{"formula": "amorphous Sn75W15Ga10 oxide", "xc": "r2SCAN with HSE06's shift", "remark": "a learned potential made the glass", "computed optical band gap E_g from the Tauc plot [eV]": 3.11, "refractive index at 633 nm": 2.044}
{"formula": "amorphous Ge25Te50Se25", "xc": "r2SCAN with HSE06's shift", "remark": "a learned potential made the glass; this method failed a lab check: Tauc gap, between like materials", "computed optical band gap E_g from the Tauc plot [eV]": 0.865}
{"formula": "a-Ti0.67Ta0.28Pb0.05Ox", "xc": "r2SCAN with HSE06's shift", "remark": "a learned potential made the glass", "computed optical band gap E_g from the Tauc plot [eV]": 4.08, "refractive index at 633 nm": 2.315}
{"formula": "amorphous Si68Sr26P6 oxide", "xc": "r2SCAN with HSE06's shift", "remark": "a learned potential made the glass", "computed optical band gap E_g from the Tauc plot [eV]": 6.47, "refractive index at 633 nm": 1.549}
{"formula": "amorphous Ge44As25Se31", "xc": "r2SCAN with HSE06's shift", "remark": "a learned potential made the glass; this method failed a lab check: Tauc gap, between like materials", "computed optical band gap E_g from the Tauc plot [eV]": 0.620}
{"formula": "a-Ge–Sb–Te (22 at.% Ge, 22 at.% Sb and 56 at.% Te)", "xc": "r2SCAN with HSE06's shift", "remark": "a learned potential made the glass; this method failed a lab check: Tauc gap, between like materials", "computed optical band gap E_g from the Tauc plot [eV]": 0.618}
{"formula": "a-Si-Al-O-N (cation ratio Si:Al = 87:13, N/(N+O) = 0.61)", "xc": "r2SCAN with HSE06's shift", "remark": "a learned potential made the glass", "computed optical band gap E_g from the Tauc plot [eV]": 5.07, "refractive index at 633 nm": 1.857}
{"formula": "amorphous yttrium aluminum oxide (Al/(Y+Al) = 0.39)", "xc": "r2SCAN with HSE06's shift", "remark": "a learned potential made the glass", "computed optical band gap E_g from the Tauc plot [eV]": 5.47, "refractive index at 633 nm": 1.884}